With r2SCAN, we obtain for the (11-20) surface of TiPd4Al3 in R-3m (8.7 Å film) a surface energy of 1.42 J/m². Calculations on the (101) surface of scheelite ZrGeO₄ (4.4 Å thick film) with r2SCAN yield a surface energy of 1.23 J/m². Calculations on the (10-10) surface of ScPt3Al2 in P63/mmc (3.7 Å film) with HSE12s (remark: doubtful: it includes the strain energy of another functional's geometry) yield a surface energy of 2.00 J/m². With PET-OMat-S (machine-learned potential), we obtain for the (101) surface of TiNiSi₂ in P4/nmm, #129 (9.8 Å thick film) a surface energy of 1.89 J/m². Calculations on the (001) surface of HfCo4Ge6 in I-42m (12.8 Å film) with HSE06 (remark: doubtful: it includes the strain energy of another functional's geometry) yield a surface energy of 1.43 J/m². With HSE06, we obtain for the (001) surface of Ti2AlO5 in Cmcm (14.5 Å film) (remark: doubtful: it includes the strain energy of another functional's geometry) a surface energy of 1.58 J/m². Calculations on the (101̄1) surface of BaSi₂ in P6/mmm, #191 (11.6 Å thick film) with r2SCAN (remark: doubtful: the reference from which the result counts may be unsound) yield a surface energy of 0.39 J/m². Calculations on the (100) surface of K₂CuNbSe₄ in Fddd, #70 (7.1 Å thick film) with BEEF-vdW (remark: doubtful: it includes the strain energy of another functional's geometry) yield a surface energy of 0.86 J/m². With HSE06, we obtain for the (010) surface of La₃PdGe₃ in Imm2, #44 (10.8 Å thick film) (remark: doubtful: it includes the strain energy of another functional's geometry) a surface energy of 1.30 J/m². Calculations on the (100) surface of HfZrTa₂Si₂ in I4mm, #107 (3.8 Å thick film) with r2SCAN yield a surface energy of 2.54 J/m². Calculations on the (110) surface of TiRhCoZn in F4̄3m, #216 (8.3 Å thick film) with OFR2 (remark: doubtful: it includes the strain energy of another functional's geometry) yield a surface energy of 2.29 J/m². Calculations on the (110) surface of MoNiP in Pnma (9.2 Å film) with PBEsol yield a surface energy of 2.20 J/m².